Simulation summary

r2SCAN meta-GGA run on Ni8AlAs2 [Immm, orthorhombic] finished: formation energy from the elements = -0.27 eV atom⁻¹
r2SCAN meta-GGA run on Y5Os4Ge10 [P4/mbm, tetragonal] finished: formation energy from the elements = -0.60 eV atom⁻¹
r2SCAN meta-GGA run on Ba3CaZn4 [P4/mmm] finished: formation energy from the elements = -0.17 eV atom⁻¹
r2SCAN meta-GGA run on La8Zn2Ga [C2/m] finished: formation energy from the elements = -0.24 eV atom⁻¹
r2SCAN meta-GGA run on YPdB4 [I4/mmm, tetragonal] finished: formation energy from the elements = -0.57 eV atom⁻¹
r2SCAN meta-GGA run on K3HS2O8 [C2/c, monoclinic] finished: formation energy from the elements = -1.86 eV atom⁻¹
r²SCAN+rVV10 run on (C6H12N10)Cl2 [P-1, triclinic] finished: formation energy from the elements = -0.14 eV atom⁻¹
r2SCAN meta-GGA run on WPt2Au [P4/mmm, tetragonal] finished: formation energy from the elements = -0.21 eV atom⁻¹
r2SCAN meta-GGA run on Cu3Hf3S8 [R-3m, rhombohedral] finished: formation energy from the elements = -1.24 eV atom⁻¹
r2SCAN meta-GGA run on K2NaAlO3 [Cmme, orthorhombic] finished: formation energy from the elements = -2.22 eV atom⁻¹
r²SCAN+U run on Tl2MgFeF6 [Immm, orthorhombic] finished: formation energy from the elements = -2.70 eV atom⁻¹
r2SCAN meta-GGA run on Ba6Mg15In8 [Fm-3m, cubic] finished: formation energy from the elements = -0.24 eV atom⁻¹
r²SCAN+rVV10 run on C28H32MnN10O8 [P-1, triclinic] finished: formation energy from the elements = -0.19 eV atom⁻¹
r²SCAN+U run on Na2LiMn(CO3)(PO4) [P21/m] finished: formation energy from the elements = -2.26 eV atom⁻¹
r2SCAN meta-GGA run on Ba4In2O [I41/amd] finished: formation energy from the elements = -1.16 eV atom⁻¹
r2SCAN meta-GGA run on SrCuZnGe2 [I-4m2, tetragonal] finished: formation energy from the elements = -0.43 eV atom⁻¹
r²SCAN+rVV10 run on C6H6CeNO8S [P-1, triclinic] finished: formation energy from the elements = -1.02 eV atom⁻¹
r2SCAN meta-GGA run on Sr6PtAu3 [P2_1/c, monoclinic] finished: formation energy from the elements = -0.69 eV atom⁻¹
r2SCAN meta-GGA run on TiRh4Ir [Cmmm, orthorhombic] finished: formation energy from the elements = -0.47 eV atom⁻¹
r2SCAN meta-GGA run on NiPd3Cu4 [Immm, orthorhombic] finished: formation energy from the elements = -0.01 eV atom⁻¹
r²SCAN+rVV10 run on PmH2Br [P-3m1, trigonal] finished: formation energy from the elements = -1.26 eV atom⁻¹
r2SCAN meta-GGA run on MoCr3B4 [Imm2, orthorhombic] finished: formation energy from the elements = -0.43 eV atom⁻¹
r²SCAN+rVV10 run on Ag2Ge3Br8 [C2/m, monoclinic] finished: formation energy from the elements = -0.50 eV atom⁻¹
r²SCAN+rVV10 run on Na3LiAt4 [Cmmm, orthorhombic] finished: formation energy from the elements = -1.23 eV atom⁻¹
r2SCAN meta-GGA run on Mg2Rh3In2 [R-3m, rhombohedral] finished: formation energy from the elements = -0.46 eV atom⁻¹
r²SCAN+rVV10 run on KCaScBr6 [P-31c, trigonal] finished: formation energy from the elements = -2.08 eV atom⁻¹
r2SCAN meta-GGA run on HfZrAs2Te2 [Imm2] finished: formation energy from the elements = -0.96 eV atom⁻¹
r²SCAN+rVV10 run on PdHfSe2 [P21/c] finished: formation energy from the elements = -1.02 eV atom⁻¹
r2SCAN meta-GGA run on Li3La2CeS6 [C2/m, monoclinic] finished: formation energy from the elements = -2.07 eV atom⁻¹
r2SCAN meta-GGA run on Ag4SO4 [I-42m, tetragonal] finished: formation energy from the elements = -0.72 eV atom⁻¹
r2SCAN meta-GGA run on Pd9Pt2Bi [P4/mmm] finished: formation energy from the elements = -0.09 eV atom⁻¹
r2SCAN meta-GGA run on Y2CoAl3 [P63/mmc] finished: formation energy from the elements = -0.49 eV atom⁻¹